Calculated properties

According to transition-state theory on r2SCAN+rVV10, the reaction H(g) + SiH2Cl* → SiH2* + HCl(g) (abstraction by a radical) at a surface C atom on diamond(001)-2×1, otherwise covered with H (a neighbouring C bears H, 1.01 nm² cell) (remark: this method missed its lab check on barriers) has a decadic logarithm of the rate per available site in 1/s, from the gas phase over the barrier, at 1 Torr and 700 °C of 3.0, a decadic logarithm of the rate per available site in 1/s, from the gas phase over the barrier, at 1 Torr and 900 °C of 3.4 and a decadic logarithm of the rate per available site in 1/s, from the gas phase over the barrier, at 1 Torr and 1100 °C of 3.8.

At the transition-state theory on r2SCAN+rVV10 level, the reaction O-H* + HfCl4 → O-HfCl3* + HCl (first ligand exchange) on chlorinated α-Al2O3(0001) carrying 5.1 terminal Cl and 5.1 μ-OH groups per nm² (1.37 nm² cell) (remark: this method missed its lab check on barriers) shows a decadic logarithm of the rate of passage over the barrier (s⁻¹ per empty site) starting from gas at 1 Torr and 100 °C of -21.0, a decadic logarithm of the rate of passage over the barrier (s⁻¹ per empty site) starting from gas at 1 Torr and 200 °C of -16.6, a decadic logarithm of the rate of passage over the barrier (s⁻¹ per empty site) starting from gas at 1 Torr and 300 °C of -13.6, a decadic logarithm of the rate of passage over the barrier (s⁻¹ per empty site) starting from gas at 1 Torr and 400 °C of -11.5, a common logarithm of the rate coefficient in s⁻¹ for reaction from the adsorbed state at T = 100 °C of -12.8 and a common logarithm of the rate coefficient in s⁻¹ for reaction from the adsorbed state at T = 200 °C of -7.4.

At the transition-state theory on HSE06-D3(BJ)//r2SCAN+rVV10 level, the reaction SiH4(g) → SiH3* + H* (dissociative adsorption) at two top atoms that face each other across a trough (bare Si and bare Si) on H-covered Si(110) surface, apart from the reacting sites (1.25 nm² cell) (remark: r2SCAN+rVV10 missed its lab check on barriers; a barrierless path may exist) shows a decadic logarithm of the rate per available site in 1/s, from the gas phase over the barrier, at 1 Torr and 400 °C of 4.7, a decadic logarithm of the rate per available site in 1/s, from the gas phase over the barrier, at 1 Torr and 600 °C of 4.5, a decadic logarithm of the rate per available site in 1/s, from the gas phase over the barrier, at 1 Torr and 800 °C of 4.5, a decadic logarithm of the rate per available site in 1/s, from the gas phase over the barrier, at 1 Torr and 1000 °C of 4.5, a log10 of the rate coefficient in s⁻¹ for crossing the barrier out of the adsorbed state at 400 °C of 11.0 and a log10 of the rate coefficient in s⁻¹ for crossing the barrier out of the adsorbed state at 600 °C of 11.1.

At the transition-state theory on rev-vdW-DF2//r2SCAN+rVV10 level, the reaction O-H* + SbBr3 → O-SbBr2* + HBr (first ligand exchange) on SiO2(101) surface (α-cristobalite) bearing 4.9 OH/nm² as single silanols (1.63 nm² cell) (remark: r2SCAN+rVV10 missed its lab check on barriers; a higher saddle may lie on the way; the products lie above the transition state) shows a decadic logarithm of the rate per available site in 1/s, from the gas phase over the barrier, at 1 Torr and 100 °C of -1.3, a decadic logarithm of the rate per available site in 1/s, from the gas phase over the barrier, at 1 Torr and 200 °C of -1.0, a decadic logarithm of the rate per available site in 1/s, from the gas phase over the barrier, at 1 Torr and 300 °C of -0.8, a decadic logarithm of the rate per available site in 1/s, from the gas phase over the barrier, at 1 Torr and 400 °C of -0.6, a log10 of the rate coefficient in s⁻¹ for crossing the barrier out of the adsorbed state at 100 °C of 3.5 and a log10 of the rate coefficient in s⁻¹ for crossing the barrier out of the adsorbed state at 200 °C of 5.4.